DFT results

[r2SCAN+rVV10//rev-vdW-DF2] Rh(C2H4)2Cp adsorbed on Rh(111) precovered with 5.7 NH per nm², 1.57 nm² cell (remark: the same calculation in rev-vdW-DF2 missed its lab check on clean surfaces; the slab's lower magnetic state isn't used; it binds differently on the clean surface): coverage-induced change in adsorption energy from the clean surface (positive if weaker) = 0.72 eV
[RPBE//rev-vdW-DF2] Sc(CH3NC(CH3)NCH2) adsorbed on Al/Sc-terminated Al3Sc(111) precovered with 12.1 N per nm², 1.16 nm² cell (remark: the same calculation in rev-vdW-DF2 missed its lab check on clean surfaces; the surface itself rearranges; the layer rearranges into a lower form than its reference; the layer has a lower arrangement that the search missed; may include a further rebuilding of the surface; it binds differently on the clean surface): coverage-induced change in adsorption energy from the clean surface (positive if weaker) = -2.86 eV
[rev-vdW-DF2] CoCp(CO)2 adsorbed on Co/Si-terminated CoSi(100) precovered with 20.5 Co per nm², 1.56 nm² cell (remark: this method missed its lab check on clean surfaces; a pose with a barely broken bond is lower; an adsorbed state may be short-lived; it may split as it lands; it binds differently on the clean surface): coverage-induced change in adsorption energy from the clean surface (positive if weaker) = -1.10 eV
[RPBE//rev-vdW-DF2] CHOH adsorbed on the Ru(0001) surface precovered with 3.9 × 10^14 O atoms/cm², 1.02 nm² cell (remark: the same calculation in rev-vdW-DF2 missed its lab check on clean surfaces; an adsorbed state may be short-lived): coverage-induced change in adsorption energy from the clean surface (positive if weaker) = 0.03 eV
[r2SCAN+rVV10//rev-vdW-DF2] atomic H adsorbed on Ir(111) precovered with 2.5 (MeCp) per nm², 1.61 nm² cell (remark: the same calculation in rev-vdW-DF2 missed its lab check on clean surfaces; the clean surface's cell may differ in width): coverage-induced change in adsorption energy from the clean surface (positive if weaker) = 0.05 eV
[RPBE//rev-vdW-DF2] H2 adsorbed on Mo(110) precovered with 2.3 C6H6 per nm², 1.75 nm² cell (remark: the same calculation in rev-vdW-DF2 missed its lab check on clean surfaces; it may split as it lands; the clean surface's cell may differ in width): coverage-induced change in adsorption energy from the clean surface (positive if weaker) = 0.05 eV
[rev-vdW-DF2] Ni(iPr-amd)2 adsorbed on Al/Ni-terminated NiAl(110) precovered with 7.3 CH3 per nm², 1.64 nm² cell, iPr-amd: N,N'-diisopropylacetamidinate (remark: this method missed its lab check on clean surfaces; it binds differently on the clean surface): coverage-induced change in adsorption energy from the clean surface (positive if weaker) = 1.01 eV
[RPBE//rev-vdW-DF2] MoOCl3 adsorbed on Si-terminated tetragonal MoSi2(112) precovered with 12.1 O per nm², 1.24 nm² cell (remark: the same calculation in rev-vdW-DF2 missed its lab check on clean surfaces; the surface itself rearranges; it may split as it lands; an adsorbed state may be short-lived; the layer has a lower arrangement that the search missed; may include a further rebuilding of the surface; it binds differently on the clean surface): coverage-induced change in adsorption energy from the clean surface (positive if weaker) = 1.81 eV
[RPBE//rev-vdW-DF2] acac adsorbed on Al-terminated θ-CuAl2(001) precovered with 10.9 O per nm², 1.83 nm² cell, acac: acetylacetonate (remark: the same calculation in rev-vdW-DF2 missed its lab check on clean surfaces; the surface itself rearranges; the layer rearranges into a higher form than its reference, and a lower one may exist; an adsorbed state may be short-lived; the layer has a lower arrangement that the search missed; the clean surface's cell may differ in width): coverage-induced change in adsorption energy from the clean surface (positive if weaker) = 0.17 eV
[optB88-vdW//rev-vdW-DF2] SiH3 adsorbed on Ni/Si-terminated NiSi(111) precovered with 0.6 iPr-dad per nm², 1.54 nm² cell, iPr-dad: 1,4-diisopropyl-1,4-diazabutadiene (remark: the same calculation in rev-vdW-DF2 missed its lab check on clean surfaces; the clean surface's cell may differ in width): coverage-induced change in adsorption energy from the clean surface (positive if weaker) = -0.06 eV
[r2SCAN+rVV10//rev-vdW-DF2] TiCl4 on the Si-terminated TiSi2(111) slab (Strukturbericht C54, initial Cl adatom density 10.3 per nm²), 1.36 nm² cell (remark: the same calculation in rev-vdW-DF2 missed its lab check on clean surfaces; the surface itself rearranges; the layer rearranges into a lower form than its reference; it may split as it lands; may include a further rebuilding of the surface; it binds differently on the clean surface): coverage-induced change in adsorption energy from the clean surface (positive if weaker) = 0.30 eV
[rev-vdW-DF2] acac adsorbed on Si-terminated CoSi2(111) precovered with 4.0 Si per nm², 1.49 nm² cell, acac: acetylacetonate (remark: this method missed its lab check on clean surfaces; the surface itself rearranges; the clean surface's cell may differ in width): coverage-induced change in adsorption energy from the clean surface (positive if weaker) = -0.36 eV